Calculated properties

ordered Ta2.5Nb0.5Mo2 (P4/mmm) | r²SCAN | average QTAIM charge of Ta 0.43 e | average QTAIM charge of Nb 0.12 e | average QTAIM charge of Mo -0.57 e
Sr3BiMnO6 (P21/c) | HSE | calculated energy gap 2.88 eV
C18H16ClN2OP (P-1) | r2SCAN with spin–orbit coupling | valence-band spin splitting 0.00 meV | valence-band spin-splitting coefficient α 0.00 eV Å | spin splitting ΔCB 0.00 meV | k-linear conduction-band spin-splitting coefficient 0.00 eV Å
RbTl2UCl6 (rubidium thallium uranium chloride) (R3) | HSE | calculated minimum vertical gap between the valence and conduction bands 2.86 eV
BaAg6Sb2 (barium silver antimonide) (P4/mmm) | r²SCAN | Fermi-level density of states g(EF) in the presence of SOC 0.25 per eV per atom
intermetallic Zn4Ga5Al2 (C2/m) | r²SCAN | volume per atom 17.1 Å³ per atom
In2Hg2ClF (Pmc2_1) | r2SCAN+rVV10 | Fermi-level density of states g(EF) in the presence of SOC 0.09 per eV per atom
SrSnF6 (strontium tin fluoride) (R-3) | r²SCAN | effective hole mass parallel to the ab plane 17 m_e | hole mass parallel to the c-axis 44 m_e
Mn2Ac2O3Se2 (I4/mmm) | r²SCAN | O 2p electron count per atom (filled states) 4.8 | DOS-weighted average of E − E_VBM over occupied O 2p states -3.47 eV | Se 4p electron count per atom (filled states) 4.8 | DOS-weighted average of E − E_VBM over occupied Se 4p states -2.89 eV
RbAuSe (Cmcm) | r2SCAN+rVV10 | average Bader volume of Rb 27.6 Å^3 | average Bader volume of Au 32.2 Å^3 | average Bader volume of Se 34.0 Å^3
MgBe2Se3 (magnesium beryllium selenide) (Cc) | r²SCAN | electron band mass 0.39 m_e
Sc7Ru2Se2 (Imm2) | r²SCAN | principal component of the electric field gradient at the ruthenium site -12.5 ×10²¹ V/m² | quadrupole asymmetry parameter for ruthenium 0.50 | magnitude of CQ(Ru) 139 MHz | highest NQR transition frequency for Ru 39.9 MHz
ordered BaPt3As0.5P0.5 (R-3m) | r²SCAN | magnitude of CQ(As) 10.1 MHz | highest NQR transition frequency for As 5.07 MHz | principal component of the electric field gradient at the phosphorus site 0.12 ×10²¹ V/m² | quadrupole asymmetry parameter for phosphorus 0.00
Cu3Sr2O4I2 (I4/mmm) | r²SCAN | μ_O 0.08 Bohr magnetons
FeMn2GeN (P4/mmm) | r²SCAN | net magnetization 0.54 μB per atom
Rb2CuCrS4 (rubidium copper chromium sulfide) (Fddd) | r2SCAN+rVV10 | principal component of the electric field gradient at the sulfur site -5.03 ×10²¹ V/m² | quadrupole asymmetry parameter for sulfur 0.18 | magnitude of CQ(S) 8.43 MHz | highest NQR transition frequency for S 4.24 MHz